Calculated properties

Crystal & Case & Theory & Remark & Binding energy Eb of the ruthenium 3d5/2 level with respect to the Fermi energy after calibration to one experimental line [eV] & Ru 3d5/2 binding energy shift relative to the substrate peak [eV] & Ru 3d5/2 CLS in the initial-state approximation, relative to the substrate peak [eV] & Ru 3d5/2 final-state shift vs. the substrate line [eV] \\
\hline
Ru(0001)-(1×1)-H with H in all fcc hollows & surface Ru atom (bonded to 2 H and 9 Ru, and to 2 C of the adsorbate; 0.2 Å above the adsorbate-free surface's top heavy atom) beside reacted C2H2 (turned into C2H3 (with H from the slab, on Ru)), coverage 0.99 per nm² & r²SCAN ΔSCF on r²SCAN+rVV10 geometries & other products may be lower & 279.99 & -0.01 & -0.03 & 0.02 \\